Calculations on ZrNi3GeSi3 (space group Pm) (lattice parameters set to TiNi3GeSi3 values) with PBEsol yield a mean distance to the closest neighbouring atom of 2.332 Å and an avg. NN distance at the Zr site (12 neighbors) of 2.793 Å. Calculations on FeCr2S4 (space group Fd-3m) (+2.4% uniaxial strain along [110]) with LDA yield a calculated electronic band gap of 0.00 eV. With r2SCAN, we obtain for Pb2CGe (space group P3m1) (remark: doubtful: it includes the strain energy of another functional's geometry) a formation energy per atom of 1.01 eV/atom. With LDA, we obtain for SnZr5N8 (space group R-3m) (remark: doubtful: it includes the strain energy of another functional's geometry) a formation energy per atom of -1.50 eV/atom. Calculations on GaAl3N4 (space group P-43m) (under biaxial strain of +2% in the (001) plane) with PET-OMAD-S (machine-learned potential) yield an E_strain of 6.904 meV/atom and a mean in-plane stress σ∥ (positive = tensile) of 4.988 GPa. Calculations on AuNiO2 (space group P6_3/mmc) (-3% [1-100] uniaxial strain) with PBEsol yield a magnetic moment per atom of 0.19 Bohr magnetons per atom. Calculations on an ultrathin sheet of lead telluride with GFN1-xTB (tight binding) yield an average in-plane Young's modulus of the sheet of 67.07 N/m. Calculations on SnGe2Se3 (space group Cm) (+3% shear strain between [001] and [010]) with PBE yield a calculated electronic band gap of 0.42 eV.